Simulation summary

| formula | space group | case | theory | result |
|---|---|---|---|---|
| monoclinic Sr2Pd2Ga | C2/c | (010) slab, thickness t = 11.9 Å | DFT (PBEsol) | work function 3.0 eV |
| triclinic Hf2Ti2N3 | P-1 | neutral titanium self-interstitial (Ti_i), vs. pure elements, 35 atoms/cell | PET-MAD-S 1.6 (machine-learned potential) | formation energy 6.4 eV |
| tetragonal MgCu2GeSe4 | I-42m | - | r2SCAN+D3(BJ) | electron effective mass 0.10 electron masses |
| monoclinic ordered Cd0.75Zn0.25Te | Pm | mercury atom occupying a cadmium lattice site (Hg_Cd) (site 1 of 3), 1 out of 12 | r2SCAN+D4 | substitution energy 0.8 eV |